DFT results

## rock salt Zn0.67Mg0.33O with S on 4.17% of the anion sites, stress-free, Zn32Mg16O46S2 SQS supercell, one configuration
HSE06 on r2SCAN+rVV10 geometries results
remark: not checked against measurements
highest occupied level relative to that of the wurtzite phase, aligned at the anions: 0.41 eV
CBM relative to wurtzite CBM (aligned at the anions): 0.56 eV

## HfO2(001) (monoclinic, hydroxylated, 7.6 bridging OH/nm²), band of the O-H stretch of OH bonded to two Hf and Mo (one mode per cell) at the reacting site before the step O-H* + O-MoO2Cl* → (O)2MoO2* + HCl (earlier: MoO2Cl2 binds at O-H and loses Cl as HCl), lateral cell size 1.1 nm²
rev-vdW-DF2 results
average length of the stretching bonds: 0.976 Å

## bare Nb(110) surface, ordered monolayer of the amine C4H11N (R-NH2 → RNH2*, R = butyl)
rev-vdW-DF2 results
remark: this kind of calculation missed its lab check
grafting density giving the lowest per-molecule energy (of 3.72, 4.34 and 5.21): 3.72 molecules/nm²

## InGaZnO4 in a low-density amorphous state at 4.75 g/cm³, O atom (bonded to 1 In and 2 Ga; 3.83 Å from the defect) at interstitial H (charge -1; as a hydroxyl; nearest metals In at 2.5 Å, Zn at 2.7 Å, Zn at 2.7 Å, In at 3.6 Å and Ga at 3.6 Å)
r²SCAN results
remark: not checked against measurements; a learned potential made the glass; metals trap two of the electrons, and in HSE06 such forms are almost never as stable as charge +1; without the cell's charged background, about 0.2 eV higher per unit of positive charge; with the core hole its sign may differ
initial-state O 1s core-level binding energy shift relative to the O average in the defect-free film: -0.18 eV
change in the atom's initial-state O 1s binding energy on introducing the defect: -0.04 eV

## Al2O3(1-102) (α phase, hydroxylated, terminal OH: 4.1 nm⁻², bridging OH: 4.1 nm⁻²), surface O atom (bonded to 2 Al, and to C of the adsorbate; 1.3 Å below the adsorbate-free surface's top heavy atom) beside intact adsorbed acetic acid, 0.82 nm⁻² coverage
PBEsol ΔSCF on r2SCAN+rVV10 geometries results
remark: a bond of the surface opens
O 1s BE (vs. E_vac of the adsorbate-free surface, one-point calibration to experiment): 536.77 eV
O 1s relative binding energy (substrate line set to zero): 0.90 eV

## Sb monomer at an A step (square microfacet) on Hf(0001)
transition-state theory on RPBE with PBEsol's prefactor results
remark: the same calculation in r2SCAN+rVV10 missed its lab check on barriers; the slab's magnetism may be an artefact; the prefactor is assumed, and may be tenfold off
exchange rate per path for step descent at 25 °C: 44000 s⁻¹
exchange rate per path for step descent at 100 °C: 1.4e+06 s⁻¹
exchange rate per path for step descent at 250 °C: 7.1e+07 s⁻¹
exchange rate per path for step descent at 400 °C: 6.3e+08 s⁻¹

## Al3Sc (Pm-3m), randomly placed Ru atoms on Al sites, 2.9 per 100 lattice sites, or 4% of the Al sites
PBEsol results
ρ_calc: 3.32 g cm⁻³
relative volume difference from the pristine crystal with the same number of sites (uncertain by 0.5 percentage points or more): -0.8 %

## In–O bond cleavage in InCl2(H2O)-OIn(OH)2(H2O) (a cluster model of In2O3) by HF2⁻ in aqueous solution, pathway with the entering group first bound to the metal, at 1 M etchant with 3 more explicit waters
r2SCAN-D4/SMD//B3LYP-D4 results
remark: this method missed its lab check; the metal has fewer neighbors than in many solids, so may react far more easily than its film; the metal may hold too few waters; ωB97M-V's barriers on metals are below measured ones; forms with a further bridge, which can be much lower, were left out
free energy of activation ΔG_act (25 °C, max. rise from reactants or any prior minimum): 37.6 kJ mol⁻¹
decadic logarithm of the Eyring–Polanyi rate per bond in s⁻¹ at 25 °C with etchant at 1 mol dm⁻³: 6.2

## Si dangling bond with three Si back-bonds in the near-interface region of Si(001) covered by HfO2, 0.7 Å into the Si from interface 2, the lower (001) face of Si against HfO2, total charge 0, reaction: Si-H → bare Si + H on a nearby anion
HISS results
remark: one path at one site in one model; the atom ends bonded to another, not bare; the same calculation in HSE06 missed its lab check
reverse barrier: 1.11 eV
ΔE = E_final − E_initial: 0.35 eV

## a-Ga-Zn-O (cation ratio Ga:Zn = 1:5), Ga atom (bonded to 4 O at 1.81 to 1.91 Å), quenched sample no. 3, free of defects
LAK on r2SCAN geometries results
remark: such values missed their lab check; a learned potential made the glass
C_Q(⁷¹Ga): 22.2 MHz

## Si–N bond cleavage by H3PO4 together with H3O⁺ in the silicon nitride cluster model Si(NH2)(OH)2-NH2 in aqueous solution, associative reaction path, 1 M etchant as a preformed complex, 3 added explicit waters
r2SCAN-D4/SMD//B3LYP-D4 results
remark: this method missed its lab check; ωB97M-V's Si-N barriers are far below those from measured etch rates
free energy of activation ΔG_act (25 °C, max. rise from reactants or any prior minimum): 33.4 kJ mol⁻¹
log10 of the per-bond transition state theory rate in s⁻¹ at 25 °C with 1 M preformed etchant complex: 6.9

## dissociation of adsorbed Si2H6 into 2 adsorbed SiH3 on Ru(10-15) at a Si precoverage of 5.9 nm⁻², simulation cell of 1.35 nm² in the surface plane
r2SCAN+rVV10//rev-vdW-DF2 results
remark: the same calculation in rev-vdW-DF2 missed its lab check on clean surfaces' barriers
reverse activation barrier from the separately adsorbed products: 2.09 eV
E_TS − E(gas-phase reactant): -3.59 eV

## amorphous SiO2 (4.1 F nm⁻²), etch step (*O)SiF3 + F(g) → *O• + SiF4(g) (F• breaking the last Si-O back bond, from the Si side; once the site has reacted with 1 HF), initial bond lengths at one Si site: Si–F 1.56, 1.56, 1.57 Å, Si–O 1.60 Å, cell area 1.45 nm²
RPBE//r2SCAN+rVV10 results
remark: not checked against measurements; one patch of a glass that a learned potential made; one site of one small amorphous model; the surface is metastable, as it has a lower form
adsorption energy before reaction (negative if bound): -0.16 eV
ΔE (separated reactants → separated products): -1.21 eV
reaction energy from the separated reactants to the adsorbed products, before desorption: -0.94 eV
product desorption energy: -0.27 eV

## polar orthorhombic (Pca21) HfO2 with La on 6.25% of the cation sites and V on 6.25% of the cation sites, stress-free, Hf28La2V2O64 SQS supercell, one configuration
r²SCAN results
remark: not checked against measurements; uncertain, as one strain is very soft
Hill bulk modulus, B_H: 182 GPa
G_H: 78 GPa

## bare Cu(111), N atom (bonded to H, C and Si, and to Cu of the surface) of intact adsorbed SiH2(NHtBu)2, coverage 0.67 per nm²
r2SCAN ΔSCF on r2SCAN+rVV10 geometries results
remark: not checked against measurements
core-level N 1s binding-energy shift (relative to N bonded to H, C and Si in gaseous SiH2(NHtBu)2, after adding the adsorbate-free surface's work function): -0.16 eV
initial-state part of the N 1s shift (relative to N bonded to H, C and Si in gaseous SiH2(NHtBu)2, after adding the adsorbate-free surface's work function): 2.39 eV
final-state (screening) part of the N 1s shift (relative to N bonded to H, C and Si in gaseous SiH2(NHtBu)2, after adding the adsorbate-free surface's work function): -2.55 eV

## otherwise H-covered Si(110), band of the Si-H stretch of SiH bonded to Ge and two Si (one mode per cell) at the reacting site after the step AsH3(g) → AsH2* + H* (at two bonded surface atoms (bare Ge and bare Ge)), 1.3 nm² cell
rev-vdW-DF2 results
remark: not checked against measurements; the product may have lower forms
infrared intensity per cell for polarization perpendicular to the surface: 4.2 km/mol

## rhombohedral Bi2Te3 (R-3m), B on Te's site, on the 6c site with 3 Bi + 2 Te neighbours at a mean 3.36 Å
HSE06 results
minimum B–Te interatomic distance in charge state +5: 2.16 Å
Δr(B) from the lattice site, q = +5: 4.19 Å

## a-In-Ga-O (cation ratio In:Ga = 2:1), In atom (with a share of the trapped electrons; neighbours O at 2.17, 2.21, 2.23, 2.34 and 2.37 Å; nearest metal Ga at 3.08 Å; 1.86 Å from the defect) at an O vacancy (charge 0; the missing O was bonded to 2 In and 1 Ga; nearest metals Ga at 1.5 Å, In at 1.9 Å, In at 2.4 Å, In at 3.2 Å and Ga at 3.3 Å)
r²SCAN results
remark: not checked against measurements; a learned potential made the glass; with the core hole its sign may differ
initial-state In 1s core-level binding energy shift relative to the In average in the defect-free film: 0.17 eV
change in the atom's initial-state In 1s binding energy on introducing the defect: 0.54 eV

## Ti2AlN (P63/mmc), Be on N's site
r²SCAN results
Be Bader charge: -0.78 e
Be site moment, m(Be): 0 μ_B
trace of the relaxation volume tensor: 10.3 Å³
shortest beryllium-titanium distance: 2.19 Å

## a shorted capacitor of polar (Pca21) Hf0.5Zr0.5O2 (001) between Ta-ended TaN(111) electrodes, 8 cation planes thick, ordered alloy, rock-salt TaN strained to fit the film, abrupt single-domain model, polarization counted from cubic fluorite, with 1 O added for each outermost cation at its top interface, polarized away from the top interface, at the interface that the polarization points toward
r2SCAN+rVV10 results
remark: not checked against measurements
N_contacts/A for Hf(film)–Ta(electrode): 15.1 per nm²
closest Hf(film)···Ta(electrode) contact: 2.87 Å
mean interfacial bond length between film Hf and electrode Ta: 3.36 Å

## (111) surface of CoSi2, terminated by a Si-Co-Si trilayer and initially bare, after adsorbing 16.4 N per square nanometre, reaction N(g) → N(surface), lateral cell area of 1.10 nm²
RPBE//r2SCAN+rVV10 results
remark: not checked against measurements; a rebuilt layer, which a real surface needn't reach; r2SCAN+rVV10's magnetism here may be an artefact
integral reaction energy at this coverage, averaged from zero coverage: -5.81 eV

## atomic nitrogen occupying a subsurface interstice of cobalt/silicon-terminated CoSi(100), weakest-bound of 4 N_ads per cell (5.1 nm⁻²) taken to its lowest-energy site with depth between 2.15 and 4.3 Å, the rest remaining N_ads
rev-vdW-DF2 results
frequency ν of the softest of the three localized N modes with the host held fixed: 439 cm^-1
wavenumber ν̃ of the second highest of three localised nitrogen vibrations in a static lattice: 629 cm^-1
vibrational wavenumber of N in the frozen host (highest of its three modes): 844 cm^-1

## HfOsP (P-62m)
TASK results
remark: not checked against measurements; the lattice has imaginary phonons at 295 K in one or more functionals
resistivity–mean free path product for transport along a, constant-λ approximation: 30.2 ×10⁻¹⁶ Ω m²
c-axis ρ₀λ figure of merit in the constant-mean-free-path approximation: 8.50 ×10⁻¹⁶ Ω m²
ρλ averaged over directions at constant λ: 16.3 ×10⁻¹⁶ Ω m²

## In adatom on freestanding monolayer 1T-HfSe2
HSE06 results
most stable charge state for E_F at midgap: 1 e
most positive thermodynamically stable charge: 1 e
lowest thermodynamically stable charge state: 0.00 e

## pristine β-Ga2O3(010), Si atom (in H5Si2; bonded to 3 H and Si) of reacted Si2H6 (split into H5Si2 (on O) and H (on Ga)), 0.73 nm⁻² coverage
PBEsol ΔSCF on r2SCAN+rVV10 geometries results
remark: not checked against measurements; the surface is metastable, as it has a lower form; other products may be lower
Si 2p3/2 core-level shift with respect to Si bound to 3 H and another Si in gaseous Si2H6: 0.13 eV

## V_O–2F complex near the a-HfO2/monolayer MoS2 interface, 1.1 Å from interface 1 on the amorphous HfO2 side
HISS results
remark: one site in one model; the defect moves or rebonds away from this site; a lower structure may be missing; not checked against measurements
binding energy (positive if bound) relative to 2 free F atoms (Fermi level at the VBM of monolayer MoS2): 5.31 eV
binding energy (positive if bound) relative to 2 free F atoms (Fermi level at mid-gap of monolayer MoS2): 7.45 eV
binding energy (positive if bound) relative to 2 free F atoms (Fermi level at the CBM of monolayer MoS2): 9.60 eV

## vapor-phase conversion of GeCl4 and Ga(CH3)3 into GeCl3CH3 and Ga(CH3)2Cl by exchange of ligands
transition-state theory with Eckart tunneling on ωB97M-V//ωB97X-D3(BJ) results
remark: not checked against measurements
log10 of the per-collision reaction probability at 100 °C in the high-pressure limit: -16.6
log10 of the per-collision reaction probability at 200 °C in the high-pressure limit: -14.3
log10 of the per-collision reaction probability at 300 °C in the high-pressure limit: -12.8
log10 of the per-collision reaction probability at 400 °C in the high-pressure limit: -11.6

## H3PO4-assisted Si(OH)3-NH2 + H2O reaction (aqueous Si–N cleavage, silicon nitride cluster model), 3 added explicit waters, c(etchant) = 1 mol/L, along the associative path
PBE0-D3(BJ)/SMD//B3LYP-D4 results
remark: this method missed its lab check; the change with temperature is unreliable; another of the molecules may react from a side branch more easily; ωB97M-V's Si-N barriers are far below those from measured etch rates
decadic logarithm of the Eyring–Polanyi rate per bond in s⁻¹ at 80 °C with etchant at 1 mol dm⁻³: 7.1

## titanium (Ti) (P6_3/mmc), freestanding 0.23-nm-thick (0001)-oriented thin film, 1 monolayer
RPBE on rescaled r2SCAN geometries results
remark: this method missed its lab check on elements' work functions
work function: 3.97 eV

## beta-Si3N4 (P63/m), Sr on Si's site
HSE06 results
remark: a charge may not be stable; the carriers may be the host's own; the host's gap may be too narrow
(3+/4+) level relative to the valence band maximum: 0.17 eV
(3+/4+) level's depth below the conduction band minimum: 5.59 eV

## silicon vacancy (V_Si) in the vicinity of the Si(001)-Si2N2O interface, distance from interface 1 into the Si: 3.5 Å
HSE06 results
remark: one site in one model; one charge is only metastable; this method missed its lab check
thermodynamic transition level ε(-2/-3) relative to the Si valence band maximum: 1.53 eV

## wurtzite AlN (P63mc), Hf on Al's site next to Y on Al's site, charge -1, spin 1, about Cs symmetry, nucleus: Al with 4 N at 1.88 to 1.90 Å, 5.44 Å from the atom with the most spin, mean of 2 alike
PBEsol on HSE06 geometries results
remark: the isotropic part lacks core polarization
isotropic ²⁷Al HFCC: 8.19 MHz
²⁷Al dipolar hyperfine coupling b (A_∥ = a_iso + 2b): 0.40 MHz